Calculated properties

| Formula | Case | Method | Remark | Core-level Ir 4f7/2 binding-energy shift (relative to Ir bonded to 9 C in gaseous Ir(EtCp)(cod)) [eV] |
|---|---|---|---|---|
| α-cristobalite SiO2(101) surface with 4.9 single silanol groups per nm² | Ir atom (in C8H12Ir; bonded to 4 C, and to 2 O of the surface) of the adsorbed product of the step O-H* + Ir(EtCp)(cod) → O-Ir(cod)* + EtCpH (cod = 1,5-cyclooctadiene), θ = 0.61 nm⁻² | HSE06 ΔSCF on r2SCAN+rVV10 geometries | not checked against measurements; the product may have lower forms; less sure for a transition metal in a compound | 0.23 |